DFT results

| crystal | symmetry | case | experimental value | theory | result |
|---|---|---|---|---|---|
| IrSc6Te2 | P-62m | - | - | DFT (r2SCAN) | volume 22.1 Å³/atom |
| CaN | R-3m | - | - | DFT (r2SCAN) | formation energy -0.44 eV atom⁻¹ |
| RuReB4 | P-6m2 | - | - | DFT (r2SCAN) | calculated bandgap energy 0.00 eV |
| CdI2-type titanium(II) bromide | P-3m1 | - | density = 4.66 g/cm³ (CdI2 type, X-ray diffraction) | HSE06+D3 | calculated min. direct gap 2.62 eV; mass density 4.55 g/cm3 |
| IrSCl3 | P21 | - | - | r2SCAN+rVV10 | net spin moment 0.00 μB/atom |
| germanium(II) fluoride | P212121 | - | - | r2SCAN+rVV10 | bulk elastic modulus 19 GPa |
| MnLiF4 | P21/c | - | - | hybrid DFT (HSE06) | calculated bandgap energy 4.20 eV |
| RhSbSe | Pca21 | - | RhSbSe (pyrite type, P213): density = 8.56 g/cm³ (298 K, ordered, X-ray density) | r2SCAN+D4 | mass density 8.46 g/cm3; E_compound − E_competing phases -135 meV per atom |
| Pb2Pt13Gd3 | Imm2 | - | - | DFT (r2SCAN) | formation energy -0.75 eV atom⁻¹ |
| Pt5Se4 | P21/c | - | formation enthalpy = -242.7 kJ/mol, or -0.2795 eV/atom (monoclinic, 298 K) | DFT (r2SCAN) | formation energy -0.38 eV atom⁻¹ |
| Cr2Co3F15 | Pnma | transition: Néel | - | r2SCAN+U fit to orders | molecular-field Néel point (fit to ordered spin states) 493 K; Curie–Weiss temperature ΘCW from exchange parameters fitted to magnetic orderings -421 K; spin-wave bandwidth (total-energy mapping method) 68 meV; magnon velocity from energy mapping 13.5 km/s |
| Al3Rh4Fe | I4/mmm | - | - | DFT (r2SCAN) | volume 13.2 Å³/atom |